First-principles data

According to DD-PBE0 on HSE06 geometries, Sc on Hf's site next to interstitial Cu in monoclinic HfO2 (space group P21/c) (charge -1, spin 1/2, about C1 symmetry, nucleus: Sc with 7 O at 2.11 to 2.31 Å and 1 Cu at 2.58 Å, part of the defect, 2.58 Å from the atom with the most spin) (remark: this charge is never the stable one) has a net spin on the atom (in its Voronoi cell) of 0.005 electrons.
According to r2SCAN, an O atom (bonded to 1 Ga and 2 Zn; 3.14 Å from the defect) at an O vacancy (charge 0; the missing O was bonded to 1 Ga and 3 Zn; nearest metals Zn at 1.6 Å, Zn at 1.6 Å, Zn at 1.9 Å, Ga at 2.2 Å and Ga at 3.2 Å) in amorphous gallium zinc oxide with an atomic Ga:Zn ratio of 1:1 (remark: not checked against measurements; a learned potential made the glass; with the core hole its sign may differ) has an initial-state O 1s binding-energy shift (relative to its element's mean in the defect-free film) of -0.43 eV and an initial-state O 1s binding-energy shift (relative to the same atom without the defect) of -0.04 eV.